Calculated properties

At the the study of doping limits (r²SCAN, against HSE06's band edges) level, PbTiO4 (lead titanium oxide) [I4_1md, tetragonal] shows a n-type doping limit below the conduction-band bottom of 0.23 eV and a p-type doping limit above the valence-band top of 1.10 eV.

According to r²SCAN, of the electrons alone, at long wavelengths, MgZrTa2O8 (magnesium zirconium tantalum oxide) [C2/c, monoclinic] has a refractive index of 2.111 and a birefringence of 0.099.

According to r²SCAN+rVV10, a (31-42) slab of Pb3Ir2Te3 (lead iridium telluride) [R-3, rhombohedral] has a surface energy of 0.98 J/m².

At the DFT-r2SCAN level, a (11-1) slab of Al2MgCaLi2N4 [P2_1, monoclinic] shows a surface energy of 1.36 J/m².